At the TM level, the (110) surface plane of Cr2 Sc1 Te4 in C2/m (11.3 Å film) shows a work function Φ of 4.69 eV.
According to HISS, the (010) surface of Ga2AlNAs2 in Cm (5.6 Å film) (remark: doubtful: it includes the strain energy of another functional's geometry) has an E_surf of 0.80 J m-2.